Computed values

| Formula | Case | Method | Remark | Highest occupied energy level vs. that of the polar Pca2_1 polymorph, aligned on the anions [eV] | Anion-aligned conduction band edge, with the polar Pca21 phase's conduction band edge as zero [eV] |
|---|---|---|---|---|---|
| t-ZrO₂ (space group P42/nmc) with 6.25% La on cation sites, 1.56% compensating V_O and 1.56% uncompensated V_O, each per O site | stress-free, Zr₃₀La₂O₆₂ SQS supercell, one configuration | HSE06 on r2SCAN+rVV10 geometries | not checked against measurements | -0.51 | 0.54 |
| Al,Ta co-doped antipolar orthorhombic Pbca HfO₂ with 3.12% Al and 3.12% Ta on the cation sites | stress-free, Hf₃₀AlTaO₆₄ SQS supercell, one configuration | HSE06 on r2SCAN+rVV10 geometries | not checked against measurements | -0.07 | -0.04 |
| monoclinic Hf₀.₅Zr₀.₅O₂ (P21/c) with Ca on 3.12% of its metal sites, 1.56% of its O sites vacant as charge compensation and an extra 1.56% vacant without it | stress-free, Zr₁₆Hf₁₅CaO₆₂ SQS supercell, one configuration | HSE06 on r2SCAN+rVV10 geometries | not checked against measurements | -0.51 | -0.39 |
| Nd-doped tetragonal (P42/nmc) ZrO₂ with Nd on 6.25% of cation sites and compensating vacancies on 1.56% of O sites | stress-free, Zr₃₀Nd₂O₆₃ SQS supercell, one configuration | HSE06 on r2SCAN+rVV10 geometries | not checked against measurements; 4f levels left out | -0.09 | 0.66 |
| monoclinic HfO₂ (P21/c) with Sc on 6.25% of its metal sites, 1.56% of its O sites vacant as charge compensation and an extra 3.12% vacant without it | stress-free, Hf₃₀Sc₂O₆₁ SQS supercell, one configuration | HSE06 on r2SCAN+rVV10 geometries | not checked against measurements | 0.67 | 0.15 |
| Ge-doped tetragonal Hf₀.₅Zr₀.₅O₂ (P42/nmc) with 18.8% of the cation sites substituted | stress-free, Hf₁₃Zr₁₃Ge₆O₆₄ SQS supercell, one configuration | HSE06 on r2SCAN+rVV10 geometries | not checked against measurements; the polar phase is strongly distorted; the tetragonal cell is distorted, and is tetragonal only on average | 0.02 | 0.22 |
| Sr-doped tetragonal (P42/nmc) ZrO₂ with Sr on 6.25% of cation sites and compensating vacancies on 3.12% of O sites | stress-free, Zr₃₀Sr₂O₆₂ SQS supercell, one configuration | HSE06 on r2SCAN+rVV10 geometries | not checked against measurements | -0.11 | 0.53 |
| P21/c Hf₀.₅Zr₀.₅O₂ with 6.25% of the cations replaced by Ni, charge-balanced by O vacancies at 3.12% site concentration | stress-free, Hf₁₅Zr₁₅Ni₂O₆₂ SQS supercell, one configuration | HSE06 on r2SCAN+rVV10 geometries | not checked against measurements | 0.00 | -0.10 |
| tetragonal (P42/nmc) HfO₂ co-doped with Y on 6.25% and Ce on 3.12% of the cation sites, with compensating vacancies on 1.56% of the O sites | stress-free, Hf₂₉Y₂CeO₆₃ SQS supercell, one configuration | HSE06 on r2SCAN+rVV10 geometries | not checked against measurements | -0.10 | 0.31 |
| Te-doped tetragonal Hf₀.₅Zr₀.₅O₂ (P42/nmc) with 3.12% of the cation sites substituted | stress-free, Zr₁₆Hf₁₅TeO₆₄ SQS supercell, one configuration | HSE06 on r2SCAN+rVV10 geometries | not checked against measurements | -0.07 | 0.17 |
| Gd,Ta co-doped antipolar orthorhombic Pbca Hf₀.₅Zr₀.₅O₂ with 3.12% Gd and 3.12% Ta on the cation sites | stress-free, Hf₁₅Zr₁₅GdTaO₆₄ SQS supercell, one configuration | HSE06 on r2SCAN+rVV10 geometries | not checked against measurements; 4f levels left out | -0.13 | -0.09 |
| Ge-doped m-ZrO₂ (P21/c), 6.25 cat% Ge | stress-free, Zr₃₀Ge₂O₆₄ SQS supercell, one configuration | HSE06 on r2SCAN+rVV10 geometries | not checked against measurements | 0.02 | -0.26 |
| tetragonal (P42/nmc) ZrO2 with Nb on 12.5% of the cation sites and compensating vacancies on 3.12% of the cation sites | stress-free, one quasi-random Zr27Nb4O64 cell | HSE06 on r2SCAN+rVV10 geometries | not checked against measurements | -0.08 | 0.14 |
| vacancy-compensated Lu-doped HfO₂ in the antipolar Pbca structure, 18.8% Lu on cation sites, 4.69% V_O on O sites | stress-free, Hf₂₆Lu₆O₆₁ SQS supercell, one configuration | HSE06 on r2SCAN+rVV10 geometries | not checked against measurements; the polar phase is strongly distorted; a more distorted form of the stress-free polar phase is lower | 0.04 | 0.10 |
| P21/c Hf₀.₅Zr₀.₅O₂ with 6.25% of the cations replaced by Al, charge-balanced by O vacancies at 1.56% site concentration | stress-free, Hf₁₅Zr₁₅Al₂O₆₃ SQS supercell, one configuration | HSE06 on r2SCAN+rVV10 geometries | not checked against measurements | 0.06 | 0.24 |
| non-polar Pbcn phase of HfO₂ with 12.5% of the cations replaced by Al and 12.5% by Ta | stress-free, Hf₂₄Al₄Ta₄O₆₄ SQS supercell, one configuration | HSE06 on r2SCAN+rVV10 geometries | not checked against measurements | -0.22 | -0.12 |
| tetragonal (P42/nmc) ZrO₂ co-doped with Gd on 12.5% and Ge on 6.25% of the cation sites, with compensating vacancies on 3.12% of the O sites | stress-free, Zr₂₆Gd₄Ge₂O₆₂ SQS supercell, one configuration | HSE06 on r2SCAN+rVV10 geometries | not checked against measurements; the polar phase is strongly distorted; 4f levels left out | 0.02 | 0.11 |
| monoclinic Hf₀.₅Zr₀.₅O₂ (P21/c) alloyed with Sc and Ta at 3.12% and 3.12% of the metal sites, respectively | stress-free, Hf₁₅Zr₁₅ScTaO₆₄ SQS supercell, one configuration | HSE06 on r2SCAN+rVV10 geometries | not checked against measurements | 0.02 | -0.12 |
| Be-doped tetragonal (P42/nmc) Hf₀.₅Zr₀.₅O₂ with Be on 9.38% of cation sites and compensating vacancies on 4.69% of O sites | stress-free, Zr₁₅Hf₁₄Be₃O₆₁ SQS supercell, one configuration | HSE06 on r2SCAN+rVV10 geometries | not checked against measurements | 0.08 | 0.03 |
| Pbcn-phase HfO₂ supercell with 6.25 Al and 3.12 Si substituents per 100 cation sites and 1.56 charge-compensating vacancies per 100 O sites | stress-free, Hf₂₉Al₂SiO₆₃ SQS supercell, one configuration | HSE06 on r2SCAN+rVV10 geometries | not checked against measurements | -0.15 | -0.11 |
| vacancy-compensated Yb-doped Hf₀.₅Zr₀.₅O₂ in the antipolar Pbca structure, 6.25% Yb on cation sites, 1.56% V_O on O sites | stress-free, Hf₁₅Zr₁₅Yb₂O₆₃ SQS supercell, one configuration | HSE06 on r2SCAN+rVV10 geometries | not checked against measurements; 4f levels left out | -0.10 | 0.02 |
| antipolar Pbca Hf₀.₅Zr₀.₅O₂ co-doped with 6.25% La and 6.25% Ga on the cation sublattice and charge-compensated by 3.12% vacancies on the O sublattice | stress-free, Hf₁₄Zr₁₄La₂Ga₂O₆₂ SQS supercell, one configuration | HSE06 on r2SCAN+rVV10 geometries | not checked against measurements | 0.05 | 0.37 |
| monoclinic (P21/c) HfO2 with Ba on 6.25% of the cation sites and compensating vacancies on 3.12% of the O sites | stress-free, one quasi-random Hf30Ba2O62 cell | HSE06 on r2SCAN+rVV10 geometries | not checked against measurements | -0.06 | -0.33 |
| vacancy-compensated Bi-doped ZrO₂ in the antipolar Pbca structure, 12.5% Bi on cation sites, 3.12% V_O on O sites | stress-free, Zr₂₈Bi₄O₆₂ SQS supercell, one configuration | HSE06 on r2SCAN+rVV10 geometries | not checked against measurements | 0.05 | 0.09 |
| Dy-doped tetragonal (P42/nmc) Hf₀.₅Zr₀.₅O₂ with Dy on 18.8% of cation sites and compensating vacancies on 4.69% of O sites | stress-free, Hf₁₃Zr₁₃Dy₆O₆₁ SQS supercell, one configuration | HSE06 on r2SCAN+rVV10 geometries | not checked against measurements; the polar phase is strongly distorted; a more distorted form of the stress-free polar phase is lower; the tetragonal cell is distorted, and is tetragonal only on average; nearer to cubic than to tetragonal; 4f levels left out | -0.02 | 0.24 |
| centrosymmetric orthorhombic (Pbcn) HfO₂ with Ti dopants on 25% of the metal sites | stress-free, Hf₂₄Ti₈O₆₄ SQS supercell, one configuration | HSE06 on r2SCAN+rVV10 geometries | not checked against measurements | -0.35 | 0.21 |
| monoclinic (P21/c) HfO2 with Al on 6.25% of the cation sites and compensating vacancies on 1.56% of the O sites, with the dopants filling adjacent cation planes in turn, normal to the polar phase's c axis | stress-free, Hf30Al2O63 cell | HSE06 on r2SCAN+rVV10 geometries | not checked against measurements | 0.07 | -0.08 |